Within r²SCAN, YScAu [Pnma] is found to have a width of the hyperbolic region of 0.00 eV and an average interband dielectric loss factor ε″ over the 800–2500 nm band of 27.